Calculated properties

| crystal | symmetry | functional | result |
|---|---|---|---|
| monoclinic La3IrNSe | P21/m, #11 | r2SCAN+rVV10 | interband ε2 (3 eV) 9.3; interband ε2 (5 eV) 8.8 |
| rhombohedral La2CoPdO6 | R-3, #148 | r2SCAN+U | gap slope with pressure 0.0 meV/GPa; calculated gap slope with log volume 0.01 eV; calculated least direct gap slope with log volume -0.03 eV; log moment slope with log volume 0.17; hydrostatic bulk modulus 168 GPa |